Simulation summary

Within DFT (PBEsol), MoKCsOF5 [Imm2, no. 44] is found to have a magnetic moment of 0.11 μB per atom. IrLaMgGe2(100) surface [I-4m2, no. 119] (slab thickness = 12.5 Å) was studied in optB86b-vdW, where its theoretical energy band gap equals 0.00 eV. WTa2Si2(101) surface [P4/mbm, no. 127] (slab thickness = 12.4 Å) was studied in r2SCAN+SOC, where its N(E) within ~0.2 eV of EF equals 0.524 states/eV per atom. Within DFT (PBEsol), InScLa2O6(010) surface [P2_1/c, no. 14] (slab thickness = 8.5 Å) is found to have a theoretical energy band gap of 2.66 eV. Within vdW-DF3-opt1, BiGaSr(010) surface [Pnma, no. 62] (slab thickness = 9.7 Å) (remark: doubtful: it includes the strain energy of another functional's geometry) is found to have a surface energy of 0.71 J/m². Nb2HfCN2(110) surface [I4mm, no. 107] (slab thickness = 4.4 Å) was studied in v2-sregTM (remark: doubtful), where its work function φ equals 2.86 eV. Within optB88-vdW, ZnCu3Au4 [C2/m, no. 12] is found to have a N(E) within ~0.4 eV of EF of 0.287 states/eV per atom. Within PET-MAD-S 1.6 (machine-learned potential), a neutral Pd-on-Ti antisite (6-fold site) in Ti10PdSb5 [C2] (32-atom cell, from the pure elements) is found to have a formation enthalpy of 0.41 eV.